Within r²SCAN+rVV10, Y2NiSb2 in P-4m2 is found to have a volumetric mass density of 6.52 g cm⁻³, an atomization energy per atom of 4.98 eV per atom and a Fermi-level density of states of 0.161 per eV per atom.
Within r²SCAN+rVV10, PrTiO2N in P212121 is found to have a volumetric mass density of 6.44 g cm⁻³ and a decomposition energy ΔE_d (compound minus competing phases) of -33 meV per atom.
NaZr2Se3Br3 in P31m was studied in r²SCAN+rVV10, where its volumetric mass density equals 4.47 g cm⁻³, its decomposition energy ΔE_d (compound minus competing phases) equals 83 meV per atom and its atomization energy per atom equals 4.40 eV per atom.
Within r²SCAN+rVV10, BaSn2S5 in Fd-3m is found to have a volumetric mass density of 3.82 g cm⁻³, a decomposition energy ΔE_d (compound minus competing phases) of 78 meV per atom and an atomization energy per atom of 4.04 eV per atom. Measurements on BaSn2S5 (orthorhombic) find a density of 4.407 g/cm³ (single crystal, X-ray diffraction).
Rb2MgGeSe4 in C2 was studied in r²SCAN+rVV10, where its volumetric mass density equals 3.82 g cm⁻³, its decomposition energy ΔE_d (compound minus competing phases) equals 14 meV per atom and its atomization energy per atom equals 3.42 eV per atom.
Within r2SCAN, LuNiCd5 intermetallic in C2/m is found to have a volumetric mass density of 9.40 g cm⁻³, a decomposition energy ΔE_d (compound minus competing phases) of 27 meV per atom, an atomization energy per atom of 2.21 eV per atom and a Fermi-level density of states of 0.34 per eV per atom.
Within r2SCAN, LiZn3 intermetallic in Cmcm is found to have a volumetric mass density of 6.05 g cm⁻³, a decomposition energy ΔE_d (compound minus competing phases) of 40 meV per atom, an atomization energy per atom of 1.62 eV per atom and a Fermi-level density of states of 0.22 per eV per atom.
Tl2S in P-3m1 was studied in r²SCAN+rVV10, where its volumetric mass density equals 8.13 g cm⁻³, its decomposition energy ΔE_d (compound minus competing phases) equals 18 meV per atom, its atomization energy per atom equals 2.99 eV per atom and its Fermi-level density of states equals 0.06 per eV per atom. In the lab, Tl2S (R-3) shows a cohesive energy of 2.52 eV per atom (heats of formation). In the lab, Tl2S (carlinite, R-3) shows a density of 8.39 g/cm³ (single crystal).
Within r²SCAN+rVV10, Na2Li3Hg2Bi5 intermetallic in P3m1 is found to have a volumetric mass density of 8.17 g cm⁻³, a decomposition energy ΔE_d (compound minus competing phases) of 68 meV per atom, an atomization energy per atom of 2.05 eV per atom and a Fermi-level density of states of 0.15 per eV per atom.
Within r²SCAN+rVV10, NaCdPO4 in Pnma is found to have a volumetric mass density of 4.35 g cm⁻³, a decomposition energy ΔE_d (compound minus competing phases) of -30 meV per atom and an atomization energy per atom of 4.73 eV per atom.
CaAu2Al intermetallic in P63/mmc was studied in PBE, where its volumetric mass density equals 9.04 g cm⁻³, its decomposition energy ΔE_d (compound minus competing phases) equals 6 meV per atom, its atomization energy per atom equals 3.53 eV per atom and its Fermi-level density of states equals 0.38 per eV per atom.
Within r²SCAN+rVV10, AgHgAuS2 in C2/c is found to have a volumetric mass density of 8.32 g cm⁻³ and an atomization energy per atom of 2.93 eV per atom.
BaNiZnP4 in I-4m2 was studied in r2SCAN, where its volumetric mass density equals 4.81 g cm⁻³, its decomposition energy ΔE_d (compound minus competing phases) equals 117 meV per atom, its atomization energy per atom equals 3.70 eV per atom and its Fermi-level density of states equals 0.33 per eV per atom.
YPd2Al in P63/mmc was studied in r2SCAN, where its volumetric mass density equals 7.29 g cm⁻³, its decomposition energy ΔE_d (compound minus competing phases) equals -9 meV per atom, its atomization energy per atom equals 4.94 eV per atom and its Fermi-level density of states equals 0.54 per eV per atom.
TiSnO4 (titanium tin oxide) in I-4m2 was studied in r2SCAN, where its volumetric mass density equals 5.06 g cm⁻³ and its atomization energy per atom equals 5.73 eV per atom.
Within r²SCAN+rVV10, NaNb2S4 (sodium niobium sulfide) in P2/m is found to have a volumetric mass density of 3.98 g cm⁻³, an atomization energy per atom of 5.13 eV per atom and a Fermi-level density of states of 0.531 per eV per atom.